DFT results

formula	space group	system	theory	remark	result
CaBi2O6	P-31m	+1% biaxial strain in the (10-10) plane, other dimensions held	GGA-PBEsol	-	strain-induced change in total energy 1.296 meV per atom; mean in-plane stress σ∥ (positive = tensile) 1.798 GPa
Mg3Sn2ZnO6	P4mm	pressure: 1.5 GPa	HSE06+D3	-	unit-cell parameter a 3.871 Å; cell length c 12.22 Å; ρ_calc 4.277 g cm⁻³; mean nearest-neighbour distance 2.015 Å; min. O–1NN distance 1.936 Å; longest center-to-vertex distance in the O coordination polyhedron 2.204 Å
Ca2In3Cu2	C2/m	-	r2SCAN meta-GGA	-	calculated band-gap energy 0.00 eV
MgAlInHfO6	R3	-	r²SCAN+rVV10	-	cell volume per atom 10.9 Å³ per atom
BaRuGa6	P4/mmm	-	DFT-LDA	doubtful: it includes the strain energy of another functional's geometry	ΔHf -0.34 eV per atom
LiCu3	Pm-3m	-	r2SCAN meta-GGA	-	K0 108 GPa
Ti3CrN2	Imma	-	v2-sregTM	-	density of electronic states g(E) within roughly 0.4 eV on either side of the Fermi level 0.657 states/eV per atom; DOS spin polarization near EF 17.69 %; max. atomic spin moment ms 1.419 μB
RbKC2O2	Cmcm	uniaxial [010] strain of -3%	mBJ	doubtful	directionally averaged hole effective mass (harmonic mean) 3.823 m₀